r2SCAN+rVV10 predicts that the (100) surface plane of Mg₂Sn₂Sr (P4/nmm) (9.5 Å film) has a γ_surf of 0.7 J m-2.
r2SCAN+SOC gives the (110) surface plane of Mo₂TaW (P4/mmm) (9.0 Å film) (remark: doubtful: it includes the strain energy of another functional's geometry) a γ_surf of 3.1 J m-2.
HSE06 predicts that the (110) surface plane of Ga₄Mg₂Zn₃ (Fmmm) (6.6 Å film) (remark: doubtful: it includes the strain energy of another functional's geometry) has a γ_surf of 0.7 J m-2.
vdW-DF-C09 predicts that the (100) surface plane of Ag₂Pd₃Pt (P2₁/m) (7.9 Å film) (remark: doubtful: it includes the strain energy of another functional's geometry) has a γ_surf of 2.0 J m-2.
PET-OMat-S (machine-learned potential) gives the (10-10) surface of CaPtSn (P-62m) (19.1 Å film) a γ_surf of 0.8 J m-2.
PBEsol gives the (11-20) surface plane of Sn₂Ta (P6₂22) (8.9 Å film) a γ_surf of 1.3 J m-2.
HSE06 predicts that the (110) surface of Ni8Sb (I4/mmm) (10.6 Å film) (remark: doubtful: it includes the strain energy of another functional's geometry) has a γ_surf of 1.8 J m-2.
r2SCAN gives the (001) surface plane of Au₈Mg₂Pd (C2/m) (18.6 Å film) a γ_surf of 1.1 J m-2.